DFT results

We ran BEEF-vdW on VW$_3$CN$_3$ in P$\bar{6}$m2, hexagonal and found that its computed energy band gap is 0.0 eV.
When AgBiF$_4$ in I4$_1$/amd, tetragonal ((001) biaxial strain, ε$_∥$ = +2.4%, ε$_⊥$ = 0) is calculated with CAM-B3LYP (remark: without LO-TO splitting), the highest optical phonon frequency at Γ is 409 1/cm.
We ran SevenNet-l3i5 (machine-learned potential) on ordered Ba$_{0.5}$Ca$_{2.5}$GaO in I4/mmm, tetragonal and found that its enthalpy of formation is -1.3 eV per atom.
We ran GGA-PBEsol on Mg2Cd2Hg2Te3S3 in C2 and found that its average distance between S and its 4 nearest neighbours is 2.531 Å and its average distance between Te and its 4 nearest neighbours is 2.787 Å.
When MgTiTeO6 in P312 is calculated with HSEsol, the min. optical phonon freq. at Γ (imag. as negative) is 96.77 1/cm.
We ran HSE06 hybrid DFT on Y$_2$Ir$_2$Cu in Immm, orthorhombic and found that its DOS within ~0.2 eV of E$_F$ is 0.415 states/eV per atom.
When K2Ti2O5 in C2/m is calculated with r2SCAN+D3(BJ), the atomic volume is 15 Å^3/atom.
We ran GGA-PBEsol on Li$_4$NI in R$\bar{3}$m, rhombohedral (cell parameters taken from Li$_4$NBr) and found that its min. optical phonon freq. at Γ (imag. as negative) is 127.7 1/cm.
We ran rSCAN on MgHfPtZn in F$\bar{4}$3m, cubic (+0.75% biaxial strain parallel to (001)) and found that its DOS within ~0.2 eV of E$_F$ is 0.434 states/eV per atom and its mean Fermi velocity ⟨v$_F$⟩ is 4.560 10⁵ m/s.
When Pd$_2$Tl$_3$ in P$\bar{3}$m1, trigonal is calculated with PET-OMat-S (machine-learned potential) (remark: without LO-TO splitting), the highest optical phonon frequency at Γ is 134 1/cm.
We ran LAK on Nb$_3$In in Cmmm, orthorhombic and found that its DOS within ~0.2 eV of E$_F$ is 0.884 states/eV per atom.
We ran AM05 on Cs$_6$AgAu$_3$I$_2$ in I4mm, tetragonal and found that its effective mass of electrons is 0.34 m₀.
When HfZrMoPt in P4mm, tetragonal is calculated with r2SCAN meta-GGA, the atomic volume is 18 Å^3/atom.
When LaSc$_2$Ga$_2$ in I4/mmm, tetragonal is calculated with r2SCAN+SOC, the DOS within ~0.2 eV of E$_F$ is 0.713 states/eV per atom.
When CrVCoSi in F$\bar{4}$3m, cubic is calculated with HSE06 hybrid DFT (remark: doubtful: it includes the strain energy of another functional's geometry), the enthalpy of formation is -0.2 eV per atom.
When Ti$_2$SnS$_5$Se in P3m1, trigonal is calculated with PBEsol+DMFT, the maximum dynamically screened moment of a d shell in the paramagnetic state is 0.000 μB, the largest instantaneous d-shell moment m$_{inst}$ is 1.451 μB and the mass enhancement m*/m is 1.032.
When RbKZnO$_2$ in I4mm, tetragonal is calculated with r2SCAN+D3(BJ), the ε$_s$ is 6.
When ordered Ga$_{0.6}$In$_{0.4}$As$_{0.8}$Sb$_{0.2}$ in Imm2, orthorhombic is calculated with r2SCAN meta-GGA (remark: doubtful: the gap is so narrow that the bands may be crossed or inverted), the computed minimum direct band gap is 0.029 eV.
When Ga$_2$SeS$_2$ in Imm2, orthorhombic is calculated with r2SCAN meta-GGA, the atomic volume is 23 Å^3/atom.
We ran GGA-PBEsol on half-Heusler YNiBi (8 GPa) and found that its atomic volume is 20 Å^3/atom.
We ran PET-MAD-S 1.6 (machine-learned potential) on Ta10MoW in C2/m (+1.5% biaxial strain in the (001) plane, other dimensions held) and found that its min. optical phonon freq. at Γ (imag. as negative) is 70.75 1/cm.
When BeSeO$_4$ in I$\bar{4}$, tetragonal is calculated with r2SCAN meta-GGA (remark: without LO-TO splitting), the highest optical phonon frequency at Γ is 899 1/cm.
When Ru$_3$Rh$_2$Ag in P3m1, trigonal is calculated with MACE-MPA-0 (machine-learned potential), the atomic volume is 15 Å^3/atom.
When Sc6Ir3CuAg2 in Immm is calculated with r2SCAN meta-GGA, the DOS within ~0.4 eV of E$_F$ is 0.563 states/eV per atom, the maximum zone-centre phonon frequency ω$_{max}$ of the modelled cell is 279.3 1/cm and the E$_{mix}$ (ref. Sc$_2$IrCu and Sc$_2$IrAg, both Fm$\bar{3}$m) is 1.080 meV per atom.
We ran DFT-LDA on Mg6Se4TeS in Cm and found that its harmonic mean of the directional hole effective masses is 0.500 m₀.
When Al$_3$N$_2$P in Imm2, orthorhombic is calculated with DFT-LDA, the atomic volume is 13 Å^3/atom.
When Ca$_4$TeSI$_2$ in P2/m, monoclinic is calculated with r2SCAN+D3(BJ)-ATM+SOC, the atomic volume is 29 Å^3/atom.
We ran MS-PBEl on delafossite CuAlO2 in R-3m (+1% uniaxial strain along [0001]) and found that its strain energy per atom is 1.376 meV per atom and its σ$_{uniaxial}$ (tensile > 0) is 5.170 GPa.
When Cs2K2Mg4Bi3Sb in I4mm is calculated with MS2, the computed energy band gap is 0.8 eV.
When ZnSc$_4$C$_2$S in P$\bar{6}$m2, hexagonal is calculated with GGA-PBEsol, the atomic volume is 16 Å^3/atom.
We ran optB88-vdW on ordered V$_2$Se$_{0.25}$S$_{0.75}$ in I4mm, tetragonal and found that its DOS within ~0.4 eV of E$_F$ is 0.759 states/eV per atom.
When B$_2$Al$_4$P$_5$As in P3m1, trigonal is calculated with GGA-PBEsol, the aggregate shear-wave velocity V$_S$ is 4.376 km/s and the Debye temperature (elastic) is 554.8 K.